Calculated properties

Formula & System & Functional & Remark & Result \\
\hline
gaseous AsHI & name: hydridoiodoarsenic & binary-encounter-Bethe (BEB) theory on G0W0 levels//ωB97X-D3(BJ) & not checked against measurements & kiz (Maxwellian, Te = 2 eV) 6.4e-16 m³/s; kiz (Maxwellian, Te = 3 eV) 4.4e-15 m³/s; kiz (Maxwellian, Te = 5 eV) 2.3e-14 m³/s; kiz (Maxwellian, Te = 10 eV) 9.7e-14 m³/s \\
gaseous Ti(OMe)3 & name: trimethoxotitanium & binary-encounter-Bethe (BEB) theory on G0W0 levels//ωB97X-D3(BJ) & not checked against measurements & kiz (Maxwellian, Te = 2 eV) 5.8e-16 m³/s; kiz (Maxwellian, Te = 3 eV) 4.1e-15 m³/s; kiz (Maxwellian, Te = 5 eV) 2.5e-14 m³/s; kiz (Maxwellian, Te = 10 eV) 1.3e-13 m³/s \\
initially bare β-Si3N4(10-10), after replacing 2.3 N per nm² by 3 Br each & removal of one surface atom as SiBr4(g), 1.32 nm² cell & rev-vdW-DF2//r2SCAN+rVV10 & not checked against measurements; a rebuilt layer, which a real surface needn't reach; an upper bound & E_removal (easiest site found, any ligands from the surface) 6.30 eV \\
reaction Mo((CH3)3CN)2(N(CH3)2)2* → Mo((CH3)3CN)2(N(CH3)2)* + N(CH3)2* on Mo/Si-terminated tetragonal MoSi2(110) & - & harmonic transition-state theory on RPBE//rev-vdW-DF2 & only an estimate, as no saddle converged & log10(k_rev/s⁻¹) at 300 °C, per site at unit coverages -4.0; log10 of the reaction probability per gas-surface collision at 300 °C -18.3 \\